Computed values

Within HSE06 on r2SCAN geometries, an O atom (neighbours Ga at 1.88 Å (which has 4 O), Ga at 1.92 Å (3 O), Ga at 1.96 Å (5 O); 5.45 Å from the defect) at an O vacancy holding one H (charge 0; as H on metal; the missing O was bonded to 1 In and 2 Ga; nearest metals Ga at 1.8 Å, Ga at 2.2 Å, In at 2.4 Å, In at 3.2 Å and In at 3.7 Å) in amorphous phase of InGaZnO₄ (3 K/ps quench) (remark: a learned potential made the glass; it may ionize in a larger cell; this form is never the stable one in HSE06) is found to have a site-projected s spin magnetisation (PAW sphere) of 0.011 electrons and a spin-up minus spin-down p occupancy of the atom's PAW sphere of 0.055 electrons.